a single MoSe2 sheet on a polar monolayer Ga2Se3 substrate of the α-In2Se3 structure type (√3×√3 polar layer rotated 30° and strained to the 2×2 MoSe2 lattice, with its polarization and tetrahedrally coordinated side toward the overlayer) was studied in HSE06 on r2SCAN+rVV10 geometries (remark: not checked against measurements), where its E_v(MoSe2) − E_v(polar layer) equals -0.292 eV, its MoSe2 VBM with respect to the vacuum level below the polar layer equals -6.991 eV, its conduction band discontinuity, E_c(MoSe2) − E_c(polar layer) equals -0.237 eV and its E_CBM(MoSe2) − E_vac(below the polar layer) equals -5.062 eV. Within ωB97M-V/SMD//B3LYP-D4, H3PO4-mediated Si–N bond cleavage in the Si(NH2)2(OH)-N(SiH3)2 cluster model of SiN_x in water (associative pathway, 3 additional explicit waters, etchant concentration 1 mol/L) (remark: this method missed its lab check; probably overstates the barrier, as another protonated group would leave first; ωB97M-V's Si-N barriers are far below those from measured etch rates) is found to have a gas-phase electronic component of the free-energy barrier at 25 °C of 29.2 kJ mol⁻¹, a continuum solvation term of the activation Gibbs energy ΔG‡ at 25 °C of 37.9 kJ mol⁻¹, a zero-point correction to the Gibbs free energy barrier at 25 °C of -15.2 kJ mol⁻¹, a thermal correction to ΔH‡ at 25 °C (ZPE not included) of -1.9 kJ mol⁻¹ and a −TΔS‡ at 25 °C of 5.2 kJ mol⁻¹. Within rev-vdW-DF2, the reaction cyclo[CCCHCHCH]* → CCHCHCHC* on Al/Ni-terminated NiAl(110) is found to have a length of the breaking C-C bond at the TS of 2.06 Å, an imaginary frequency of the transition state (magnitude, rigid slab) of 249 1/cm, a Bader charge on the adsorbate in the transition state (net) of -1.95 e and a zero-point energy contribution to the forward activation barrier of -0.06 eV. Within ωB97X-D3(BJ), the exchange reaction MoO2Cl2(g) + SiH3N(CH3)2(g) → MoO2(N(CH3)2)Cl(g) + SiH3Cl(g) is found to have a d(Mo-Cl) for the reacting bond of reactant 1 of 2.24 Å, a Mayer bond order of the reacting Mo-Cl bond in the first reactant of 1.00, a Mo Hirshfeld charge (first reactant) of 0.89 e, a reacting Si-N bond distance in reactant 2 of 1.72 Å, a Si–N Mayer bond order in the second reactant (reacting bond) of 1.11 and a Hirshfeld charge at the Si center of the second reactant of 0.34 e. Within PBEsol on HSE06 geometries, the F-F pair (F_O–F_i) in m-HfO2 (charge +1, spin 1/2, on the O site with 3 Hf at a mean 2.08 Å, about C1 symmetry, nucleus: O with 1 F at 2.13 Å, 3 Hf at 2.16 to 2.22 Å and 1 O at 2.22 Å, with the most spin) (remark: a lower, rearranged state exists) is found to have a ¹⁷O isotropic hyperfine coupling constant of -43.1 MHz, an axial component of the ¹⁷O hyperfine tensor, (A∥ − A_iso)/2 of -92.7 MHz, an eQV_zz/h at the ¹⁷O nucleus of -8.54 MHz and a ∫(ρ↑ − ρ↓) dV over the atom's Voronoi cell of 0.582 electrons. an Na atom occupying an Ti site in amorphous TiSi (site-averaged) was studied in PBEsol on r2SCAN geometries (remark: not checked against measurements; a learned potential made the glass), where its substitutional formation energy referenced to bulk Na and bulk Ti equals 2.48 eV. the gas-phase reaction SiCl(CH3)3 → Si(CH2)(CH3)2 + HCl was studied in ωB97M(2)//PBE0-D3(BJ) (remark: the same calculation in ωB97M-V missed its lab check on main-group barriers; the saddle lies below the separated products), where its enthalpy of activation at 298 K for a single step equals 314.1 kJ mol⁻¹. Within r2SCAN+rVV10, Mg-Hf co-doped wurtzite AlN with 8.33% Mg and 8.33% Hf on the cation sites ((0001) layer biaxially strained by -2%, one Al40Mg4Hf4N48 quasirandom cell, no configurational averaging) (remark: not checked against measurements) is found to have a basal-plane static dielectric constant at fixed strain of 8.08 and a low-frequency dielectric constant for E ∥ c, clamped cell of 10.19. Within optB88-vdW//rev-vdW-DF2, the reaction Sc(Me-amd)* → Sc(CH3NC(CH3)NCH2)* + H* on Sc/Si-terminated ScSi(010) (axes c < a < b) (Me-amd: N,N'-dimethylacetamidinate) (remark: this method puts whole depositions too far uphill; the program warned about an electronic state) is found to have a reaction energy with each species adsorbed separately of 0.07 eV. Within r2SCAN + T-matrix and Boltzmann transport, In on the C site in 3C-CSi (F-43m) (charge state +2, 3 unpaired electrons, free-carrier scattering neglected, defect concentration 1 × 10²⁰ cm⁻³) (remark: this method missed its lab check on dopants that give free carriers; the defect's scattering is probably a little low; leaves out scattering by the defect's spin or reorientation; may not be converged in the phonon mesh) is found to have a lattice thermal conductivity at room temperature with defect scattering from force-constant changes only of 255 W/m-K. Within HSE06, a complex of two neighboring N_Se defects, one in each Se plane, in free-standing single-layer 2H-WSe2 (remark: a lower bound, as the guest's own compounds aren't counted; not checked against measurements) is found to have an E_f (q = 0, W-rich, μ_N from N2 gas) of 1.11 eV and an E_f (q = 0, Se-rich, μ_N from N2 gas) of 3.05 eV. Within r2SCAN+rVV10, the reaction MoCl5 → MoCl4* + Cl* at a full inhibitor layer of (dimethylamino)trimethylsilane (bound by SiMe3(NMe2) → SiC5H14N* + ½ H2; 0.9 per nm²) on NiSi(010) without adsorbates, in the Pnma convention that takes b as the shortest axis (lateral cell area: 1.13 nm²) (remark: an unconfirmed saddle; the slab has a lower form) is found to have a reacting Mo-Cl distance at the transition state of 2.83 Å, a reacting Mo-Si distance at the transition state of 2.46 Å and a reacting Cl-Si distance at the transition state of 2.82 Å. S substituting for W at the coincidence interface of tetragonal WSi2(110) with Si-terminated 3C-SiC(111) (one solute atom per 0.71 nm², matched at 4:9 surface cells, rotated by 0.2°, SiC strained by -1.7% and -2.5%) was studied in r²SCAN (remark: this method missed its lab check; an idealized interface, with no sites tried inside the SiC), where its Rice-Wang strengthening energy per solute atom (positive = strengthening, negative = embrittling), solute remaining on the WSi2 surface equals -1.68 eV and its change in Griffith work of interfacial separation due to the solute, per unit area, solute on the WSi2 free surface after cleavage equals -0.38 J m⁻². Within ωB97M-V//r2SCAN+rVV10, the reaction [C4H9O3P]H* + HfCl4 → [C4H9O3P]HfCl3* + HCl at a full inhibitor layer of butylphosphonic acid (bound by BuPO3H2 + OH* → PC4H10O3* + H2O; 3.4 per nm²) on amorphous SiO2 with 4.1 OH per nm² (1.45 nm² cell) (remark: not checked against measurements; an unconfirmed saddle; one patch of a glass that a learned potential made; the slab has a lower form) is found to have an E_TS − E(separated reactants) of -1.27 eV and an activation energy E_a referenced to the adsorbed state of 0.96 eV. the aqueous ligand exchange [Cr(H2O)6]³⁺ + C2H6O7P2²⁻ → [Cr(C2H6O7P2)(H2O)4]⁺ + 2 H2O (ligand, in any protonation state: 1-hydroxyethane-1,1-diphosphonate) was studied in ωB97M-V/SMD//B3LYP-D4 with 12 explicit outer waters (remark: this method missed its lab check; the method's mean absolute error on like measurements is 1.8 log units), where its binding constant expressed as log10 K at 25 °C equals 9.9 and its standard Gibbs free energy of reaction at 25 °C equals -56.4 kJ mol⁻¹. dissociative electron attachment to gas-phase HCNH yielding H⁻ and HCN (parent molecule: iminomethyl radical) was studied in ωB97M-V//ωB97X-D3(BJ) (remark: not checked against measurements), where its thermodynamic threshold energy at 0 K equals 0.02 eV. An In atom (bonded to 5 O; 2.88 Å from the defect) at an O vacancy holding one H (charge +1; as H on metal; the missing O was bonded to 3 In; nearest metals In at 2.1 Å, In at 2.2 Å, In at 2.9 Å, In at 3.5 Å and Zn at 3.6 Å) in a-In-Zn-O (cation ratio In:Zn = 1:5) was studied in r²SCAN (remark: not checked against measurements; a learned potential made the glass; without the cell's charged background, about 0.2 eV higher per unit of positive charge; with the core hole its sign may differ), where its In 1s binding energy shift in the initial-state approximation, relative to the In mean in the pristine film equals 0.09 eV and its In 1s BE shift (initial state only, same atom, defective minus pristine) equals 0.19 eV. the reaction MoO2F2(g) + 1/2 chd(g) → Mo(s) + 1/3 C6H6(g) + CO2(g) + 2 HF(g) (chd: 1,3-cyclohexadiene) was studied in optB88-vdW//rev-vdW-DF2 (remark: this method missed its lab check, putting depositions too far uphill), where its E_elec(products) − E_elec(reactants) equals 1.50 eV, its free energy of reaction, ΔG_r, at 200 °C and a partial pressure of 1 bar for each gas equals 0.37 eV, its free energy of reaction, ΔG_r, at 300 °C and a partial pressure of 1 bar for each gas equals 0.15 eV and its free energy of reaction, ΔG_r, at 400 °C and a partial pressure of 1 bar for each gas equals -0.08 eV. the aqueous cleavage of the Si-N bond of Si(NHSiH3)2(OH)-NHSiH3 (a cluster model of silicon nitride) by HCl (3 further explicit waters, etchant at 1 mol/L, its parts already together, associative path) was studied in r2SCAN-D4/SMD//B3LYP-D4 (remark: this method missed its lab check; ωB97M-V's Si-N barriers are far below those from measured etch rates), where its Gibbs energy of activation at 25 °C taken as the largest increase from the reactants or any preceding minimum equals 52.2 kJ mol⁻¹ and its common logarithm of the transition-state theory (TST) rate per bond per second with 1 molar pre-associated etchant at 25 °C equals 3.7. Within RPBE//r2SCAN+rVV10, the ligand transfer F* + Sn(acac)2 → acac* + SnF(acac), which hands acac to a top Zr atom (originally bonded to 5 F and 3 O) on fluorinated m-ZrO2(-111) with 18.0 F/nm² (lateral cell area of 1.33 nm²) (remark: r2SCAN+rVV10 missed its lab check on barriers; a lower path may exist; the saddle covers only part of the step; the starting site has a lower form; the surface is metastable, as it has a lower form) is found to have an activation energy E_a, referenced to the adsorbed state of 0.31 eV, a transition-state energy vs. reactants at infinite separation of 1.09 eV, a barrier for the reverse step, starting from the adsorbed products of 1.89 eV and an overall activation energy with desorption included, taken as the largest climb from any state to a later one of 1.09 eV. A full inhibitor layer of aniline (bound by aniline → aniline*) on bare Ir(111) (1.59 nm² cell, 1.3 molecules per nm²) was studied in r2SCAN+rVV10 (remark: one more molecule would fit), where its largest gap diameter with the least tightly bound molecule missing equals 8.2 Å, its θ_vdW equals 0.50, its diameter of the widest gap between adsorbed molecules equals 5.9 Å and its average height of each molecule's highest atom above the surface equals 2.8 Å. Within r²SCAN, an O atom (bonded to 1 In, 1 Ga and 1 Zn; 3.61 Å from the defect) at an O vacancy holding two H (charge +2; as one H on metal and a hydroxyl; the missing O was bonded to 1 In and 3 Zn; nearest metals Zn at 1.7 Å, Zn at 2.2 Å, Zn at 2.2 Å, In at 2.5 Å and Zn at 3.0 Å) in amorphous indium gallium zinc oxide with an atomic ratio of In:Ga:Zn = 2:1:3 (remark: such values missed their lab check; a learned potential made the glass) is found to have a C_Q(¹⁷O) of 4.20 MHz and a quadrupolar asymmetry of 0.72. Within DD-PBE0 on r2SCAN+rVV10 geometries, rock-salt MgO with 1 Be for Mg in 16 formula units ((001) film clamped to the lattice of VN, space group Cm) (remark: not checked against measurements) is found to have a theoretical bandgap of 8.22 eV. Within HISS, an O vacancy with added H near the interface of amorphous Al2O3 on amorphous In3GaZn2O8 (5.2 Å into the amorphous Al2O3 from interface 1) (remark: one site in one model; shallow levels aren't counted; the passivant doesn't stay bonded at the defect; includes a wider rearrangement of the stack) is found to have a thermodynamically stable charge state for all Fermi levels in the gap of amorphous In3GaZn2O8 of 3 e. Within r²SCAN, the B-H pair (B_Si–H_i) in β-N4Si3 (P6_3/m) (M_tot = 0 μ_B at q = 0, M_tot = 1 μ_B at q = -1, metastable state at q = -1) (remark: it has rearranged away from the named sites; one charge is never the lowest (negative U)) is found to have an offset ΔQ of the potential energy curve minima for charge states 0 and -1 of 1.87 amu^½ Å and a maximum displacement of any atom between the q = 0 and q = -1 geometries of 0.95 Å. Within r2SCAN-D4/SMD//B3LYP-D4, the aqueous cleavage of the Ge-Ge bond of GeH2(GeH3)-GeH3 (a cluster model of germanium) by water (helped by F⁻) (3 further explicit waters, etchant at 1 mol/L, direct path with no adduct) (remark: this method missed its lab check; ωB97M-V's barriers for Ge and SiGe are far above those from measured etch rates) is found to have a Gibbs energy of activation at 25 °C taken as the largest increase from the reactants or any preceding minimum of 146.6 kJ mol⁻¹ and a log10(k_Eyring/s⁻¹) per bond at 25 °C with 1 mol/L etchant of -12.9. adsorbed SiCl4 on the Ru/Si-terminated (110) surface of CsCl-type RuSi was studied in detailed balance with unit sticking on optB88-vdW//rev-vdW-DF2 (remark: the same calculation in rev-vdW-DF2 missed its lab check on binding energies), where its lg(k_des/s⁻¹) at T = 200 °C equals 10.8, its lg(k_des/s⁻¹) at T = 300 °C equals 11.6 and its lg(k_des/s⁻¹) at T = 400 °C equals 12.1. the dissociative attachment process e + MnCl2 → Cl + MnCl⁻ in the gas phase was studied in PBE0-D3(BJ)//ωB97X-D3(BJ) (remark: not checked against measurements), where its thermodynamic threshold energy at 0 K equals 3.27 eV. Within harmonic transition-state theory on rev-vdW-DF2, the reaction Co(Me-amd)* → Co* + Me-amd* on Co/Si-terminated CoSi(100) (Me-amd: N,N'-dimethylacetamidinate) (remark: this method missed its lab check on barriers) is found to have a decadic logarithm of the forward rate coefficient in s⁻¹ at 200 °C of 6.3, a decadic logarithm of the forward rate coefficient in s⁻¹ at 300 °C of 7.5, a decadic logarithm of the forward rate coefficient in s⁻¹ at 400 °C of 8.3 and a log10 k_b (s⁻¹ per site, unit coverages) at 300 °C of 10.0. Within ωB97M-V/SMD//B3LYP-D4, the third intermediate in the aqueous cleavage of the Si-O bond of SiF3-OSi(NH2)3 (a cluster model of silicon oxynitride) by water (3 further explicit waters, in pure water, associative path; at this point: adduct) is found to have a WBI(Si–O_leaving) of 0.40, an IAO-derived charge of the silicon center of 2.02 e and an IAO partial charge of the leaving oxygen atom of -0.86 e. the second transition state in the aqueous cleavage of the Ti-N bond of Ti(OH)3-NHTi(OH)3 (a cluster model of the oxidised surface of a nitride of Ti) by HCl (3 further explicit waters, etchant at 1 mol/L, its parts already together, a path on which the metal first binds the new group; at this point: Ti-N breaks) was studied in ωB97M-V/SMD//B3LYP-D4, where its WBI(Ti–N_leaving) equals 0.06, its IAO-derived charge of the titanium center equals 1.40 e and its IAO partial charge of the leaving nitrogen atom equals -0.91 e. Within r2SCAN+rVV10 in VASP, atomic Cl on the AlN(0001) surface with its top Al atoms 75% OH-capped and 25% H2O-capped (adsorbate density 1.00 nm^-2) (remark: not checked against measurements; the slab has an unscreened polarization field; the surface is metastable, as it has a lower form; a bond of the surface opens) is found to have an electronic adsorption energy ΔE_ads, exothermic negative of -0.82 eV and an E_ad referenced to 0.5 Cl2 of 0.47 eV.